Formula & Symmetry & System & Functional & Total magnetic moment per atom [μB per atom] \\
\hline
GaO4Ru & - & slab cut parallel to the (001) plane, about 8 Å thick ({101} on the underlying tetragonal axes) & DFT (r2SCAN) & 0.18 \\
CoPtCu2 & P4mm & - & HISS & 0.60 \\